Q: What does harmonic transition-state theory on rev-vdW-DF2 give for Al(CH3)2F* → Al(CH3)F* + CH3* on Mo(111) (remark: this method missed its lab check on barriers; the saddle has no imaginary mode on a rigid slab)?
A: The log10 of the forward rate constant in s⁻¹ at 200 °C is 7.5, the log10 of the forward rate constant in s⁻¹ at 300 °C is 8.4, the log10 of the forward rate constant in s⁻¹ at 400 °C is 9.0, the 300 °C reverse rate constant per site at unit coverages, log10(k/s⁻¹) is 9.2 and the log10 of the reactive uptake coefficient per gas-surface collision at T = 300 °C is 0.0.